DFT results

## LaLuN2 (space group P4/mmm), (110) surface, 7.5 Å film
DFT-LDA results
surface energy: 0.7 J/m²

## alpha-magnesium dihydride, (100) surface plane, 11.2 Å film
SevenNet-l3i5 (machine-learned potential) results
surface energy: 0.5 J/m²

## In5P2As2Sb (space group I-4m2), (100) surface, 8.6 Å film
DFT (PBE) results
remark: doubtful: it includes the strain energy of another functional's geometry
surface energy: 0.5 J/m²

## rock-salt hafnium(IV) carbide, (110) surface plane, 4.9 Å film
r2SCAN meta-GGA results
surface energy: 4.0 J/m²
expt.: HfC (phase not stated): mean surface energy 1.825 J/m² (1773 K, multiphase equilibrium)

## N5Nb4 (space group I4/m), (001) surface plane, 8.6 Å film
rev-vdW-DF2 results
remark: doubtful: it includes the strain energy of another functional's geometry
surface energy: 1.6 J/m²

## AuCSr2 (space group Cmcm), (001) surface plane, 12.5 Å film
DFT (PBEsol) results
surface energy: 0.6 J/m²

## beta-germanium(II) telluride, (100) surface plane, 18.0 Å film
r2SCAN meta-GGA results
remark: doubtful: it includes the strain energy of another functional's geometry
surface energy: 0.1 J/m²

## CoP2 (space group P21/c), (100) surface, 10.1 Å film
PET-OMat-S (machine-learned potential) results
surface energy: 1.0 J/m²

## ilmenite-type magnesium titanium trioxide, (0001) surface plane, 18.5 Å film
DFT (PBEsol) results
surface energy: 1.1 J/m²

## zinc-blende GaAs (space group F-43m), (110) surface, 16.3 Å film
r2SCAN meta-GGA results
remark: doubtful: it includes the strain energy of another functional's geometry
surface energy: 0.7 J/m²
expt.: surface energy 0.86 J/m² (zinc-blende, (110) face)

## lithium metaborate (space group P2_1/c), (010) surface plane, 6.6 Å film
LAK results
remark: doubtful: it includes the strain energy of another functional's geometry
surface energy: 0.8 J/m²

## zinc-blende CdTe (space group F-43m), (110) surface, 13.8 Å film
DFT (PBE) results
remark: doubtful: it includes the strain energy of another functional's geometry
surface energy: 0.3 J/m²

## 4H-metallic silver (space group P6_3/mmc), (0001) surface plane, 16.3 Å film
DFT (PBE) results
remark: doubtful: it includes the strain energy of another functional's geometry
surface energy: 0.7 J/m²
expt.: Ag (Fm-3m): mean surface energy 1.14 J/m² (crystal-vapor)

## Ge2HfSi2Ti (space group F222), (110) surface plane, 6.5 Å film
DFT-LDA results
remark: doubtful: it includes the strain energy of another functional's geometry
surface energy: 1.9 J/m²

## Mg3STe2 (space group P3m1), (11-20) surface plane, 10.9 Å film
DFT (PBEsol) results
surface energy: 0.3 J/m²

## Co4Fe (space group I4/mmm), (110) surface plane, 3.5 Å film
DFT (PBEsol) results
surface energy: 2.8 J/m²

## θ-Al2Cu (space group I4/mcm), (101) surface, 9.4 Å film
EAM (force field) results
surface energy: 1.2 J/m²

## AsSbSiZn (space group R3m), (11-20) surface plane, 4.1 Å film
PET-MAD-S 1.6 (machine-learned potential) results
surface energy: 0.6 J/m²

## tetragonal lithium indate, (100) surface plane, 4.3 Å film
DFT (PBE) results
remark: doubtful: it includes the strain energy of another functional's geometry
surface energy: 0.6 J/m²

## WC-type MoN (space group P-6m2), (11-20) surface, 10.0 Å film
PET-OMAD-S (machine-learned potential) results
surface energy: 2.1 J/m²

## D023 zirconium trialuminide (space group I4/mmm), (100) surface plane, 6.0 Å film
SevenNet-l3i5 (machine-learned potential) results
surface energy: 1.5 J/m²

## CdSeSnTe (space group R3m), (11-20) surface plane, 4.3 Å film
PET-MAD-S 1.6 (machine-learned potential) results
surface energy: 0.1 J/m²

## lutetium sesquiselenide (space group Immm), (010) surface plane, 8.3 Å film
r2SCAN meta-GGA results
surface energy: 0.5 J/m²

## WN2 (space group P-6m2), (11-20) surface, 5.8 Å film
DFT-LDA results
remark: doubtful: it includes the strain energy of another functional's geometry
surface energy: 3.9 J/m²

## CGe4Si3 (space group P3m1), (11-20) surface plane, 7.5 Å film
r2SCAN meta-GGA results
surface energy: 0.8 J/m²

## ε-Ti2N (space group P42/mnm), (001) surface, 4.5 Å film
r²SCAN+rVV10 results
remark: doubtful: it includes the strain energy of another functional's geometry
surface energy: 3.1 J/m²

## CoNiSi4 (space group C2/m), (100) surface plane, 6.2 Å film
DFT (PBE) results
remark: doubtful: it includes the strain energy of another functional's geometry
surface energy: 1.3 J/m²

## GeRuS (space group Pmn2_1), (100) surface plane, 7.4 Å film
DFT (PBE) results
surface energy: 1.3 J/m²

## CuO (space group P42/mmc), (101) surface, 10.2 Å film
DFT (PBE) results
surface energy: 0.6 J/m²

## AsIn3NP (space group Imm2), (100) surface plane, 4.0 Å film
DFT (PBE) results
remark: doubtful: it includes the strain energy of another functional's geometry
surface energy: 0.4 J/m²

## Ta3Nb2 (space group C2/m), (001) surface, 5.1 Å film
r²SCAN+rVV10 results
remark: doubtful: it includes the strain energy of another functional's geometry
surface energy: 2.8 J/m²

## AsBrZn2 (space group R3m), (11-20) surface plane, 10.1 Å film
PET-OMAD-S (machine-learned potential) results
surface energy: 0.2 J/m²